Crystal  Case  Method  Remark  Result
bare Cu(111) slab  reaction SiMe3(NMe2) → C5H14NSi* + H* (by C-H scission; SiMe3(NMe2) = (dimethylamino)trimethylsilane), 0.88 nm² periodic slab model  r²SCAN+rVV10  this method missed its lab check on barriers  activation barrier from the adsorbed state 0.96 eV; transition-state energy referenced to the reactants at infinite separation 0.03 eV
reaction SiBr* + H* → HBr* + Si* on Si-terminated C54-TiSi2(111)  -  rev-vdW-DF2  this method missed its lab check; only an estimate, as no saddle converged  E_act vs. separately adsorbed reactants 1.52 eV
Cu single atom + V_S(top) + V_S(bottom), same column, in free-standing 1H-NbS2 monolayer  landing site, 46 atoms in the sheet supercell  rev-vdW-DF2  -  work function of the atom-bearing side 5.95 eV
NH2 on the 0.5 ML threefold-O (2×1) precovered W(110) surface  0.88 intact molecules per nm²  r²SCAN+rVV10  -  net QTAIM charge of the adsorbate -0.47 e; change in work function on adsorption (ΔΦ) -0.33 eV; unsigned net spin moment of the adsorbate by Hirshfeld population analysis 0.00 Bohr magnetons
unsupported (101) nanosheet comprising 8 cationic layers of orthorhombic Pca21-Hf0.5Zr0.5O2  polarization along the c axis, alternating Hf/Zr layers, per 37 Å² surface cell: 2 adsorbed H2O per side, 1 H⁺ moved from the positive to the negative side  r²SCAN+rVV10  not checked against measurements  average bond length of 3-fold coordinated O at the negative polar surface 2.12 Å; average Bader charge of O bonded to 3 cations at the negative polar face -1.32 e; average cation–OH bond length for 1-fold coordinated OH on the negative polar surface 2.07 Å; average QTAIM charge of OH with 1 cation neighbor at the surface with negative polarization charge -0.69 e; mean bond length ⟨d⟩ between OH and its 2 cation neighbours on the face with negative bound charge 2.20 Å; mean Bader charge on OH bonded to 2 cations at the negative polar face -0.71 e
CH3CHCHC(CH3)O_ads → CH3CCHC(CH3)O_ads + H_ads on silicon-terminated CoSi2(111)  -  RPBE//rev-vdW-DF2  not checked against measurements  energy of reaction with all species adsorbed separately 0.21 eV
a-SiO2 (4.1 OH/nm²)  reaction O-H* + Ru(chd)(CO)3 → O-Ru(CO)3(chd·H)* (Ru(chd)(CO)3 = tricarbonyl(1,3-cyclohexadiene)ruthenium) at a full inhibitor layer of (dimethylamino)trimethylsilane (bound by SiMe3(NMe2) + H* → SiC3H9* + C2H7N; 2.8 per nm²), 1.45 nm² supercell, gas pressure 10 Pa  transition-state theory on optB88-vdW//r²SCAN+rVV10  not checked against measurements; from a constrained structure, not a true saddle; one patch of a glass that a learned potential made; the final products' energy is unknown; the slab has a lower form; with estimated vibrations  log10(net TOF / s⁻¹) at 150 °C, without competing reactions -49.1; log10(net TOF / s⁻¹) at 250 °C, without competing reactions -40.1; log10(net TOF / s⁻¹) at 350 °C, without competing reactions -33.9
wurtzite AlN with 12.5% Mg and 12.5% Hf on the cation sublattice  fully relaxed Al36Mg6Hf6N48 supercell, one special quasi-random structure  LDA  -  √(C33^D/ρ) 8.05 km s⁻¹